When CuPt2Ca2 (C2/c) is calculated with r²SCAN, the nearest-neighbour Pt–Cu distance is 2.54 Å and the nearest-neighbour Ca–Pt distance is 2.96 Å. We ran r²SCAN on WMo2Mn5B2 (P4/mbm) and found that its nearest-neighbour Mn–B distance is 2.12 Å, its nearest-neighbour W–Mn distance is 2.51 Å and its nearest-neighbour Mo–B distance is 2.53 Å. We ran r²SCAN on Cr5B2As (I4/mcm) and found that its B–B nearest-neighbor distance is 1.89 Å, its nearest-neighbour Cr–B distance is 2.18 Å and its nearest-neighbour Cr–As distance is 2.47 Å. When Rb2Ga4O7 (P-31m) is calculated with r²SCAN, the nearest-neighbour Ga–O distance is 1.87 Å and the nearest-neighbour Rb–O distance is 2.90 Å. We ran r2SCAN+rVV10 on C12H10CuN12 (P-1) and found that its nearest-neighbour N–H distance is 1.01 Å, its nearest-neighbour C–H distance is 1.08 Å, its nearest-neighbour C–N distance is 1.17 Å and its nearest-neighbour Cu–N distance is 1.95 Å. We ran r2SCAN+rVV10 on HgBa2Sb2 (Cmc21) and found that its nearest-neighbour Hg–Sb distance is 2.91 Å and its nearest-neighbour Ba–Sb distance is 3.38 Å. When AuRh2La2 (Cmmm) is calculated with r²SCAN, the nearest-neighbour Rh–Au distance is 2.72 Å and the nearest-neighbour La–Rh distance is 2.87 Å. When Rh3MnNa3S8 (R-3m) is calculated with r²SCAN, the nearest-neighbour Mn–S distance is 2.38 Å, the nearest-neighbour Rh–S distance is 2.38 Å and the nearest-neighbour Na–S distance is 2.85 Å. We ran r²SCAN on Ga4Fe3 (C2/m) and found that its nearest-neighbour Fe–Ga distance is 2.44 Å and its Fe–Fe nearest-neighbor distance is 2.55 Å. We ran r²SCAN on Ra2ZnPoO6 (Fm-3m) and found that its nearest-neighbour Po–O distance is 2.07 Å, its nearest-neighbour Zn–O distance is 2.14 Å and its nearest-neighbour Ra–O distance is 2.98 Å. We ran r2SCAN+rVV10 on BiSnPd2Ba (P21/m) and found that its nearest-neighbour Pd–Sn distance is 2.69 Å, its nearest-neighbour Pd–Bi distance is 2.83 Å and its nearest-neighbour Ba–Pd distance is 3.21 Å. We ran r²SCAN on GdSmO2Se (P3m1) and found that its nearest-neighbour Gd–O distance is 2.30 Å, its nearest-neighbour Sm–O distance is 2.33 Å and its nearest-neighbour Gd–Se distance is 3.01 Å. When CsScVBr6 (P312) is calculated with r2SCAN+U+rVV10, the nearest-neighbour Sc–Br distance is 2.65 Å, the nearest-neighbour V–Br distance is 2.65 Å and the nearest-neighbour Cs–Br distance is 3.56 Å. When WNiEuSrO6 (F-43m) is calculated with r2SCAN+U, the nearest-neighbour W–O distance is 1.91 Å, the nearest-neighbour Ni–O distance is 2.03 Å, the nearest-neighbour Eu–O distance is 2.79 Å and the nearest-neighbour Sr–O distance is 2.79 Å. When SrRhB2O6 (R-3) is calculated with r²SCAN, the nearest-neighbour B–O distance is 1.38 Å, the nearest-neighbour Rh–O distance is 1.99 Å and the nearest-neighbour Sr–O distance is 2.51 Å. We ran r²SCAN on In4PtCa (Cmcm) and found that its nearest-neighbour Pt–In distance is 2.71 Å, its In–In nearest-neighbor distance is 3.06 Å and its nearest-neighbour Ca–In distance is 3.23 Å.